{"formula": "hcp calcium", "xc": "PBEsol + Boltzmann transport with electron-phonon scattering", "electron-phonon resistivity at 295 K along [100] [uOhm cm]": 8.99, "phonon-limited electrical resistivity along c at 295 K [uOhm cm]": 7.39, "resistivity due to phonon scattering at T = 295 K (1/σ_avg, with σ averaged over directions) [uOhm cm]": 8.38, "carrier mean free path of the electrons at 295 K, as the ρλ product over the electron-phonon resistivity [nm]": 26.2}
{"formula": "trimethylsilyl chloride adsorbed on the bare (110) surface of RuO2", "case": "coverage 0.85 per nm², intact", "xc": "r2SCAN+rVV10", "remark": "the slab's magnetism is unchecked; the slab's magnetism is probably much exaggerated; at best metastable, as a reacted form is lower in r2SCAN+rVV10", "minimum Cl-Ru distance between adsorbate Cl and surface Ru [angstrom]": 2.54, "maximum adsorption-induced Si–Cl bond length change [angstrom]": 0.054, "maximum adsorption-induced C–H bond length change [angstrom]": 0.013, "maximum adsorption-induced Si–C bond length change [angstrom]": -0.013}
{"formula": "Ga2O3 in the amorphous state", "case": "O atom (of a hydroxyl; neighbours Ga at 1.85 Å (which has 4 O), Ga at 1.94 Å (5 O); H at 0.969 Å; 0.97 Å from the defect) at interstitial H (charge -1; as a hydroxyl; nearest metals Ga at 2.4 Å, Ga at 2.4 Å, Ga at 2.8 Å, Ga at 3.0 Å and Ga at 3.3 Å)", "xc": "HSE06 ΔSCF on r2SCAN geometries", "remark": "a learned potential made the glass; metals trap two of the electrons, and in HSE06 such forms are almost never as stable as charge +1; includes a lasting rearrangement of the glass; without the cell's charged background, about 0.2 eV higher per unit of positive charge", "ΔBE(O 1s) relative to the O mean in the defect-free film [eV]": 1.41}
{"formula": "ligand exchange reaction [Ru(H2O)6]³⁺ + C2F3O2⁻ → [Ru(C2F3O2)(H2O)5]²⁺ + H2O in water", "case": "ligand, in any protonation state: trifluoroacetate", "xc": "r2SCAN-D4/SMD//B3LYP-D4 with 12 explicit outer waters", "remark": "the same calculation in ωB97M-V/SMD missed its lab check; the method's mean absolute error on like measurements is 1.9 log units", "lg K for complex formation at 25 °C": 3.5}
{"formula": "cubic boron arsenide", "xc": "PBEsol (partly with r2SCAN force constants)", "maximum phonon frequency [THz]": 21.8, "speed of sound of the slow TA branch averaged over all directions [km/s]": 4.62, "orientation-averaged fast shear wave velocity [km/s]": 5.11, "compressional wave speed averaged over propagation directions [km/s]": 7.77}
{"formula": "monoclinic ZrO2 (P21/c) alloyed with Ge at 6.25% of the metal sites", "case": "clamped to the polar phase's (001) plane at -2% biaxial strain, in its own lowest orientation, one quasi-random Zr30Ge2O64 cell", "xc": "r2SCAN+rVV10", "remark": "not checked against measurements", "relative energy with respect to the ferroelectric Pca2_1 film [meV per formula unit]": -28.4}
{"formula": "3C-silicon carbide", "case": "Ti_C defect", "xc": "r2SCAN", "shortest Ti–Si bond length, q = 0 [angstrom]": 2.26, "distance of the Ti atom from the lattice site, charge 0 [angstrom]": 1.11}
{"formula": "gas-phase dissociation SiF3(NEt2) → SiF2(NEt2) + F", "xc": "r2SCAN-D4//ωB97X-D3(BJ)", "remark": "not checked against measurements", "bond dissociation energy (BDE) at 0 K [eV]": 6.81}
{"formula": "p(2×2)-O/Ir(111) (0.25 ML, fcc hollow)", "case": "O atom (in CO; bonded to C) of reacted COS (split into CO (on Ir) and S (on Ir)), coverage 0.98 per nm²", "xc": "r2SCAN ΔSCF on r2SCAN+rVV10 geometries", "remark": "not checked against measurements; other products may be lower", "O 1s XPS chemical shift referenced to O bonded to C in the free COS molecule after addition of the adsorbate-free surface's work function [eV]": -2.55, "initial-state component of the O 1s binding energy shift with respect to O bound to C in gaseous COS, vacuum-referenced by adding the adsorbate-free surface's work function [eV]": 0.50, "final-state contribution to the O 1s core-level shift relative to O bonded to C in gas-phase COS, with the work function of the adsorbate-free surface added [eV]": -3.05}
{"formula": "TiN(001)/monoclinic ZrO2(010)/TiN(001) capacitor with excess oxygen (5.5 atoms/nm²)", "case": "Ti atom (bonded to 5 N at 2.00 to 2.38 Å, 1 O at 2.20 Å and 1 Cl at 2.39 Å; bonded to the added Cl; in the electrode's outer plane) at Cl on O's site (2.1 Å into the monoclinic ZrO2(010) from the electrode's outer plane) in a stack", "xc": "r2SCAN ΔSCF", "remark": "atoms' shifts narrowly missed their lab check; one small model of the interface", "defect-induced shift in the Ti 2p binding energy of the same atom [eV]": -0.65}
{"formula": "aqueous half-reaction [CeCl(H2O)7]³⁺ + e⁻ ⇌ [CeCl(H2O)7]²⁺", "xc": "r2SCAN-D4/SMD//B3LYP-D4 with 12 explicit outer waters", "remark": "the method's mean absolute error on like measurements is 0.30 V; Ce's f orbital was held fixed, which can move it by several kJ/mol", "E°_red (vs. SHE) [V]": 0.97}
{"formula": "an adlayer of atomic O on Ni-terminated δ-Ni2Si(100) (axes b < a < c)", "case": "1.05 nm² cell", "xc": "rev-vdW-DF2", "remark": "the surface itself rearranges", "work function at a coverage of 7.6 per nm² [eV]": 6.02, "Δq_Bader per adsorbate (mean, negative for electron gain) at 7.6 nm⁻² [e]": -1.31, "work function at a coverage of 9.6 per nm² [eV]": 6.27, "Δq_Bader per adsorbate (mean, negative for electron gain) at 9.6 nm⁻² [e]": -1.35}
{"formula": "gaseous SiH2(NiPr2)", "case": "name: (diisopropylamido)dihydridosilicon", "xc": "ωB97M-V//ωB97X-D3(BJ)", "Si 3p AO contribution to the excess-electron MO (optimized anion) [%]": 68, "Si 3s AO contribution to the excess-electron MO (optimized anion) [%]": 18, "H 1s AO contribution to the excess-electron MO (optimized anion) [%]": 7, "√⟨r²⟩ of the excess-electron orbital at the anion's equilibrium structure [angstrom]": 1.8}
{"formula": "amorphous InGaZnO4 of low density (5.53 g/cm³)", "case": "In atom (with a share of the trapped electrons; neighbours O at 2.12, 2.21, 2.24 and 2.42 Å; nearest metal In at 2.77 Å; 4.03 Å from the defect) at interstitial H (charge -1; as a hydroxyl; nearest metals Zn at 2.4 Å, Zn at 2.4 Å, Ga at 2.5 Å, In at 2.9 Å and Ga at 2.9 Å)", "xc": "HSE06 ΔSCF on r2SCAN geometries", "remark": "not checked against measurements; a learned potential made the glass; metals trap two of the electrons, and in HSE06 such forms are almost never as stable as charge +1; includes a lasting rearrangement of the glass; without the cell's charged background, about 0.2 eV higher per unit of positive charge", "ΔBE(In 3d) relative to the In mean in the defect-free film [eV]": -0.28}
{"formula": "an adatom of Al on free-standing monolayer 1T-SnSe2", "xc": "r2SCAN+rVV10 with spin–orbit coupling", "remark": "the same atoms are lower as another defect; such values missed their lab check", "double donor level (+2/+1) above Ev [eV]": -0.63, "double donor level (+2/+1) below Ec [eV]": 1.71, "position of the +2/+1 defect transition level relative to E_vac [eV]": -6.93}
{"formula": "bare W(110) vs. monoclinic ZrO2(-111) hydroxylated to 4.5 nm⁻² bridging OH", "case": "initial uptake of tetrakis(dimethylamido)hafnium after the inhibitor trimethoxy(propyl)silane (100 Pa; a layer with a one-molecule gap in each cell wherever it stays), precursor at 10 Pa", "xc": "transition-state theory on rev-vdW-DF2//r2SCAN+rVV10 (no better than guessing on published processes)", "remark": "this method missed its lab check on sticking probabilities; first steps on ideal surfaces, not a film's selectivity; this approach missed its lab check on selectivity; uptake on ZrO2 may be too low", "log10 of the uptake selectivity for W(110) over ZrO2 (ratio of rates) at 150 °C": 0.0}